4H polytype of SiC (P6₃mc) with aluminum substituted for 2.78% of its silicon atoms (1.3×10²¹ dopants per cm³), periodic array of neutral dopants, site beside 4 C (hexagonal), at the undoped r2SCAN lattice, site symmetry 3m
functional: r2SCAN meta-GGA
remark: not checked against measurements; another form is close in energy, and other methods may prefer it
mean radius R$_{1}$ of the first coordination shell of Al: 1.973 Å
shortest distance from Al to an atom in its first coordination shell: 1.966 Å
maximum nearest-neighbor (NN) distance d$_{max}$ of Al: 1.975 Å
Al off-centering distance: 0.01 Å
average first-nearest-neighbor (1NN) distance at the host site prior to substitution: 1.888 Å
mean linear eigenstrain of the cell: 0.156 %